DFT results

compound & space group & functional & magnetic moment [μB/atom] \\
\hline
Na$_{2}$Ca$_{6}$Mg$_{3}$MnIr$_{4}$O$_{24}$ & P-1 & r²SCAN & 0.1 \\
Sc$_{3}$AlCrN$_{5}$ & Pm & r²SCAN & 0.0 \\
Mn$_{2}$Al$_{2}$C$_{3}$ & R-3m & GGA-PBEsol & 0.0 \\
MnAl$_{3}$Ge & I4/mmm & r²SCAN & 0.0 \\